First-principles data

Formula	Case	Method	Remark	C 1s core ionization energy (relative to the vacuum level of the surface with no adsorbate, calibrated using one experimental peak) [eV]
Cl/Si(100)-(2×1) (1 ML, one Cl per dimer atom)	C atom (in C4H8O; bonded to 2 H and 2 C; one of 2 alike) of reacted butanal (inserted into a surface Si-Si bond), at a coverage of 0.85/nm²	HSE06 ΔSCF on r²SCAN+rVV10 geometries	other products may be lower	289.76